Computed values

| Formula | Space group | Functional | Remark | Result | measured |
|---|---|---|---|---|---|
| Hf2Cr3Pt | R-3m | PET-OMat-S (machine-learned potential) | - | elastic constant C44 85.11 GPa; Poisson's ratio (Hill average) 0.310; longitudinal speed of sound in a polycrystal 4.663 km/s; transverse speed of sound in a polycrystal 2.445 km/s; elastic Debye temperature 327.3 K | - |
| trigonal ZnAl₂SnO₆ | No. 164 | SevenNet-0+D3(BJ) (machine-learned potential) | - | elastic constant C44 35.18 GPa; Poisson's ratio (Hill average) 0.246 | - |
| trigonal La₂Ag₂SiGa | No. 156 | PET-OMat-S (machine-learned potential) | - | elastic constant C44 24.44 GPa; Poisson's ratio (Hill average) 0.342; longitudinal speed of sound in a polycrystal 3.683 km/s; transverse speed of sound in a polycrystal 1.803 km/s; elastic Debye temperature 207.9 K | - |
| rhombohedral LiBiTe₂ | No. 166 | PET-OMAD-S (machine-learned potential) | - | elastic constant C44 19.21 GPa; Poisson's ratio (Hill average) 0.263; longitudinal speed of sound in a polycrystal 2.794 km/s; transverse speed of sound in a polycrystal 1.584 km/s; elastic Debye temperature 171.8 K | - |
| tetragonal Hf₃FeRh₂ | No. 123 | SevenNet-0 (machine-learned potential) | doubtful: it relaxed to a cell whose proportions differ from the given one's by over 8% | elastic constant C44 31.54 GPa; Poisson's ratio (Hill average) 0.432; longitudinal speed of sound in a polycrystal 3.808 km/s; transverse speed of sound in a polycrystal 1.316 km/s; elastic Debye temperature 174.1 K | - |
| Cd4HgS4Se | R3m | DFT-PBEsol | - | elastic constant C44 14.43 GPa; Poisson's ratio (Hill average) 0.371; longitudinal speed of sound in a polycrystal 3.810 km/s; transverse speed of sound in a polycrystal 1.723 km/s; elastic Debye temperature 196.6 K | - |
| cubic Ti₂NbGa | No. 225 | DFT-PBEsol | - | elastic constant C44 86.49 GPa; Drude plasma energy (mean over directions) 4.550 eV; resistivity times mean free path, ρλ (mean over directions) 9.555 10⁻¹⁶ Ω m²; Poisson's ratio (Hill average) 0.318; longitudinal speed of sound in a polycrystal 5.771 km/s; transverse speed of sound in a polycrystal 2.981 km/s | - |
| rhombohedral calcium zirconate (CaZrO₃) | No. 161 | rigid-ion Morse (force field) | - | elastic constant C44 111.9 GPa; Poisson's ratio (Hill average) 0.295; longitudinal speed of sound in a polycrystal 8.202 km/s; transverse speed of sound in a polycrystal 4.424 km/s; elastic Debye temperature 620.7 K | - |
| tetragonal Ti₃Cu₂ | No. 139 | EAM (force field) | - | elastic constant C44 74.05 GPa; Poisson's ratio (Hill average) 0.354; longitudinal speed of sound in a polycrystal 5.126 km/s; transverse speed of sound in a polycrystal 2.437 km/s; elastic Debye temperature 327.8 K | Cu0.4Ti0.6 (alloy, amorphous): Debye temperature = 306 K (calorimetric, melt-spun ribbon, from low-temperature T^3 term, pulse calorimetry) |
| trigonal Ga₃Al₂BAs₆ | No. 156 | DFT (LDA) | - | elastic constant C44 41.02 GPa; Poisson's ratio (Hill average) 0.269; Vickers hardness (empirical estimate) 6.746 GPa; longitudinal speed of sound in a polycrystal 5.425 km/s; transverse speed of sound in a polycrystal 3.052 km/s; elastic Debye temperature 367.2 K | - |
| ZrHfAlC | P-3m1 | MACE-MPA-0 (machine-learned potential) | - | elastic constant C44 89.77 GPa; Poisson's ratio (Hill average) 0.238; longitudinal speed of sound in a polycrystal 5.764 km/s; transverse speed of sound in a polycrystal 3.378 km/s; elastic Debye temperature 434.5 K | - |
| tetragonal TiNiSb | No. 129 | SevenNet-l3i5 (machine-learned potential) | - | elastic constant C44 26.24 GPa; Poisson's ratio (Hill average) 0.373; longitudinal speed of sound in a polycrystal 4.702 km/s; transverse speed of sound in a polycrystal 2.116 km/s; elastic Debye temperature 278.6 K | - |
| NbPdGa | I4mm | SevenNet-l3i5 (machine-learned potential) | - | elastic constant C44 54.24 GPa; Poisson's ratio (Hill average) 0.427; longitudinal speed of sound in a polycrystal 4.266 km/s; transverse speed of sound in a polycrystal 1.524 km/s; elastic Debye temperature 204.7 K | - |
| trigonal LuZr₂N₃ | No. 164 | PET-OMat-S (machine-learned potential) | - | elastic constant C44 161.9 GPa; Poisson's ratio (Hill average) 0.225; longitudinal speed of sound in a polycrystal 6.784 km/s; transverse speed of sound in a polycrystal 4.041 km/s; elastic Debye temperature 574.1 K | - |
| rhombohedral KFeF₆ | No. 166 | B3LYP | - | elastic constant C44 5.98 GPa; largest spin moment on one atom 2.534 μB; Poisson's ratio (Hill average) 0.337; longitudinal speed of sound in a polycrystal 2.804 km/s; transverse speed of sound in a polycrystal 1.390 km/s; elastic Debye temperature 187.8 K | - |
| RbNaLiAs | R3m | DFT-PBEsol | - | elastic constant C44 4.37 GPa; Poisson's ratio (Hill average) 0.255; longitudinal speed of sound in a polycrystal 3.251 km/s; transverse speed of sound in a polycrystal 1.864 km/s; elastic Debye temperature 198.9 K | - |